Calculated properties

At the DFT-PBEsol level, Cd2Sb2O7 [Fd-3m] (remark: doubtful) shows a hole mass (harmonic mean over directions) of 2.942 m_e.
At the DFT-PBEsol level, InBN₂ [Cm, No. 8] (remark: doubtful: it includes the strain energy of another functional's geometry) shows a formation energy of -0.04 eV per atom.
At the DFT-PBEsol level, Ni₂AgIn [P-6m2, No. 187] (-1.5% biaxial strain in the (0001) plane) shows a volume of 15.5 Å³ per atom.
According to r2SCAN+D3(BJ)-ATM, HfSi₃O₈ [C222, No. 21] has a mean electron effective mass of 1.92 electron masses.
According to PBE+D3(BJ), ordered GaSb₀.₇₅P₀.₂₅ [P-43m, No. 215] (remark: doubtful) has a density of states within about 0.2 eV of the Fermi level of 0.018 states/eV per atom.
According to MACE-MPA-0 (machine-learned potential), Ti₂PtPdSi₄ [Pm, No. 6] (-2.4% biaxial strain in the (100) plane) (remark: doubtful: it relaxed to a cell whose proportions differ from the given one's by over 8%) has an energy relative to the unstrained cell of 0.549 meV/atom and a mean in-plane stress, positive in tension of 1.520 GPa.
According to DFT (LDA), KLaTi₂O₆ [Amm2, No. 38] has a volume of 11.5 Å³ per atom.
At the PET-MAD-S 1.6 (machine-learned potential) level, MoCu₅ [P6₃22, No. 182] shows a bulk modulus of 164 GPa.
At the LDA (VWN) level, MnRu₂Co [P3m1, No. 156] (on the lattice of MnFe2Co) shows a density of states within about 0.2 eV of the Fermi level of 0.930 states/eV per atom and a mean Fermi velocity of 4.002 10⁵ m/s.
At the DFT-PBEsol level, Mo₃SiC₄ [P-43m, No. 215] shows a formation energy of 0.46 eV per atom.
According to DFT-PBE, RuCo₅Cu [P-6m2, No. 187] (+1.2% shear strain between [0001] and [1-100]) has a density of states within about 0.4 eV of the Fermi level of 1.073 states/eV per atom, a spin polarisation near the Fermi level of -37.54 %, a largest spin moment on one atom of 1.659 μB, an energy relative to the unstrained cell of 0.391 meV/atom and a shear stress of 0.909 GPa.
At the DFT-PBEsol level, MoSiC2 [P3m1] (+3% biaxial strain in the (10-10) plane, other dimensions held) (remark: doubtful: the average over energy may be far from the value at the Fermi level itself, and can even change the other way) shows a density of states within about 0.2 eV of the Fermi level of 0.315 states/eV per atom.
At the SevenNet-l3i5 (machine-learned potential) level, Al₃PAs₂ [I-4m2, No. 119] shows a lowest optical phonon at the zone centre (negative if imaginary) of 94.09 cm⁻¹.
According to DFT-PBEsol, a sheet of GeYSbSe₄ (on the lattice of GeBiSbSe4) has an ionization potential of 5.88 eV.
At the DFT (LDA) level, Pb₃SnSeTe₃ [P4/mmm, No. 123] (remark: without LO-TO splitting) shows a highest zone-center phonon frequency of 120 cm⁻¹.
At the DFT-PBE level, WMoN2 [P-3m1] (-4.5% uniaxial strain along [1-100]) shows a volume of 9.9 Å³ per atom.
At the optB88-vdW level, ordered PtS₀.₅Se₁.₅ [P2/m, No. 10] (-3% uniaxial strain along [010]) (remark: doubtful: the average over energy may be far from the value at the Fermi level itself, and can even change the other way) shows a density of states within about 0.4 eV of the Fermi level of 0.222 states/eV per atom.
At the DFT-PBEsol level, Hf6MoGa2 [P-62m] shows a volume of 19.4 Å³ per atom.
At the DFT-PBEsol level, ordered Cd₀.₅Zn₀.₅Te [P3m1, No. 156] (at 1.5 GPa) shows a volume of 29.8 Å³ per atom.
According to DFT-PBEsol, CdAl₂Se₂Te₂ [C2, No. 5] (C2 order with 67% unlike pairs) has a volume of 28.6 Å³ per atom.
At the PET-MAD-S 1.6 (machine-learned potential) level, K2WTlF6 [Fm-3m] (remark: without LO-TO splitting) shows a highest zone-center phonon frequency of 507 cm⁻¹.
At the DFT-r2SCAN level, CaCdAsBr [Pmm2, No. 25] (at 1 GPa) shows a mean electron effective mass of 0.24 electron masses.
According to DFT-r2SCAN, CsGaF4 [I-4m2] has a bulk modulus of 19 GPa.
According to DFT-PBE, PbCdS₂ [P4/mmm, No. 123] (at 6 GPa) has a density of states within about 0.2 eV of the Fermi level of 0.140 states/eV per atom.